transition-state theory on r2SCAN+rVV10 run on amorphous SiO2 with 4.1 OH per nm², reaction O-[C4H12NSi]* + MoOF4 → O-MoOF3* + [C4H12NSi]F at a full inhibitor layer of bis(dimethylamino)dimethylsilane (bound by SiMe2(NMe2)2 + H* → SiC4H12N* + C2H7N; 2.1 per nm²), 1.45 nm² cell, gas at 10 Pa (remark: not checked against measurements; one patch of a glass that a learned potential made; the slab has a lower form; with estimated vibrations) finished: log10 A (s⁻¹), reaction from the adsorbed state, 400 °C = 13.2, decadic logarithm of the rate coefficient in s⁻¹ for reaction out of the adsorbed state at 400 °C = -2.2
transition-state theory on r2SCAN+rVV10 run on β-Si₃N₄(0001) with 6.0 OH/nm² and 6.0 NH/nm², reaction O-[C4H12NSi]* + Ru(EtCp)2 → O-Ru(EtCp)* + [C4H12NSi]EtCp (Ru(EtCp)2 = bis(ethylcyclopentadienyl)ruthenium) at a full inhibitor layer of bis(dimethylamino)dimethylsilane (bound by SiMe2(NMe2)2 + H* → SiC4H12N* + C2H7N; 2.0 per nm²), 1.50 nm² cell, gas at 10 Pa (remark: not checked against measurements; from a constrained structure, not a true saddle; the slab has a lower form; with estimated vibrations) finished: log10 A (s⁻¹), reaction from the adsorbed state, 250 °C = 13.2, decadic logarithm of the rate coefficient in s⁻¹ for reaction out of the adsorbed state at 250 °C = -67.4
transition-state theory on r2SCAN+rVV10 run on clean Ru(0001), reaction MoO2Cl2 → MoO2Cl* + Cl* at a full inhibitor layer of bis(dimethylamino)dimethylsilane (bound by SiMe2(NMe2)2 → SiC6H17N2* + ½ H2; 1.9 per nm²), 1.57 nm² cell, gas at 10 Pa (remark: not checked against measurements; from a constrained structure, not a true saddle; the adsorbed precursor is ionized, so this holds only at about one per cell; the inhibitors move aside, over an unknown barrier; the top may be a constrained point on the way into the layer; with estimated vibrations) finished: log10 A (s⁻¹), reaction from the adsorbed state, 400 °C = 12.2, decadic logarithm of the rate coefficient in s⁻¹ for reaction out of the adsorbed state at 400 °C = 9.3
transition-state theory on r2SCAN+rVV10 run on clean W(110), reaction HfCp(NMe2)3 → Hf(C5H5)(NMe2)2* + NMe2* (HfCp(NMe2)3 = (cyclopentadienyl)tris(dimethylamido)hafnium) at a full inhibitor layer of 3-hexyne (bound by hexyne → C6H9* + ½ H2; 3.4 per nm²), 1.48 nm² cell, gas at 10 Pa (remark: not checked against measurements; from a constrained structure, not a true saddle; the inhibitors move aside, over an unknown barrier; with estimated vibrations) finished: log10 A (s⁻¹), reaction from the adsorbed state, 250 °C = 8.2, decadic logarithm of the rate coefficient in s⁻¹ for reaction out of the adsorbed state at 250 °C = -37.1
transition-state theory on r2SCAN+rVV10 run on amorphous Al₂O₃ surface bearing 7.2 OH groups per nm², reaction Mo(CO)6 → Mo(CO)5* + CO at a full inhibitor layer of pivalic acid (bound by tBuCOOH + OH* → C5H9O2* + H2O; 3.6 per nm²), 1.11 nm² cell, gas at 10 Pa (remark: not checked against measurements; from a constrained structure, not a true saddle; one patch of a glass that a learned potential made; the slab has a lower form; with estimated vibrations) finished: log10 A (s⁻¹), reaction from the adsorbed state, 250 °C = 12.3, decadic logarithm of the rate coefficient in s⁻¹ for reaction out of the adsorbed state at 250 °C = -43.4
transition-state theory on r2SCAN+rVV10 run on amorphous HfO₂ surface bearing 6.7 OH groups per nm², reaction [C4H9S]* + Hf(MeCp)2Me2 → Me* + [C4H9S]Hf(MeCp)2Me (Hf(MeCp)2Me2 = dimethylbis(methylcyclopentadienyl)hafnium) at a full inhibitor layer of butanethiol (bound by BuSH + OH* → C4H9S* + H2O; 3.3 per nm²), less one molecule per cell,, 1.19 nm² cell, gas at 10 Pa (remark: not checked against measurements; one patch of a glass that a learned potential made; with estimated vibrations) finished: log10 A (s⁻¹), reaction from the adsorbed state, 250 °C = 11.7, decadic logarithm of the rate coefficient in s⁻¹ for reaction out of the adsorbed state at 250 °C = -0.6
transition-state theory on r2SCAN+rVV10 run on clean Cu(111), reaction Ru(tmm)(CO)3 → Ru(CO)3* + tmm* (Ru(tmm)(CO)3 = tricarbonyl(trimethylenemethane)ruthenium) at a full inhibitor layer of hexanethiol (bound by HexSH → C6H13S* + ½ H2; 6.1 per nm²), less one molecule per cell,, 1.48 nm² cell, gas at 10 Pa (remark: not checked against measurements; a surface atom is drawn up, over an unknown barrier; from a constrained structure, not a true saddle; with estimated vibrations) finished: log10 A (s⁻¹), reaction from the adsorbed state, 250 °C = 13.3, decadic logarithm of the rate coefficient in s⁻¹ for reaction out of the adsorbed state at 250 °C = -24.2
transition-state theory on r2SCAN+rVV10 run on H-capped silicon (100)-(2×1) surface, one H on each atom of the dimers, reaction Si-H* + Ru(EtCp)2 → Si-Ru(EtCp)* + EtCpH (Ru(EtCp)2 = bis(ethylcyclopentadienyl)ruthenium) at a full inhibitor layer of butylphosphonic acid (bound by BuPO3H2 + H* → PC4H10O3* + H2; 5.1 per nm²), less one molecule per cell,, 1.18 nm² cell, gas at 10 Pa (remark: not checked against measurements; a structure isn't fully relaxed; a surface atom is drawn up, over an unknown barrier; from a constrained structure, not a true saddle; its electronic state is in doubt; other bonds change too; with estimated vibrations) finished: log10 A (s⁻¹), reaction from the adsorbed state, 250 °C = 11.1, decadic logarithm of the rate coefficient in s⁻¹ for reaction out of the adsorbed state at 250 °C = -55.0
transition-state theory on r2SCAN+rVV10 run on clean TiN(100) surface, reaction Mo(PhEt)2 → Mo(PhEt)* + PhEt* (Mo(PhEt)2 = bis(ethylbenzene)molybdenum) at a full inhibitor layer of butylphosphonic acid (bound by BuPO3H2 → PC4H10O3* + ½ H2; 5.6 per nm²), less one molecule per cell,, 1.78 nm² cell, gas at 10 Pa (remark: not checked against measurements; a structure isn't fully relaxed; a surface atom is drawn up, over an unknown barrier; from a constrained structure, not a true saddle; its electronic state is in doubt; the top may be a constrained point on the way into the layer; with estimated vibrations) finished: log10 A (s⁻¹), reaction from the adsorbed state, 250 °C = 12.8, decadic logarithm of the rate coefficient in s⁻¹ for reaction out of the adsorbed state at 250 °C = -65.8